Calculated properties

According to r2SCAN meta-GGA, a Mn_Ti center in ordered Hf0.5Ti0.5GeSi in No. 22 (1 in 6) has a unit cell dimension a of 4.999 Å, a unit cell dimension b of 8.605 Å, a c of 8.842 Å, an avg. dopant–NN distance (10 neighbors) of 2.802 Å and a per-atom volume change ΔV/V_0 of -0.276 %.

At the GGA-PBEsol level, a N_O center (site 2 of 2) in BaO3Zr in No. 65 (under +0.8% of biaxial strain in the (110) plane, 16.7% N) shows a total magnetization of the cell of 1 μB and a maximum site-projected spin moment of 0.618 μB.

At the GGA-PBEsol level, C2NbSi (10-10) in No. 186 (8.3 Å film) (remark: doubtful: it includes the strain energy of another functional's geometry) shows a γ_surf of 1.79 J/m2.

At the DFT-LDA level, Al2NiZnZr2 (010) in No. 12 (7.6 Å film) (remark: doubtful: it includes the strain energy of another functional's geometry) shows a γ_surf of 2.19 J/m2.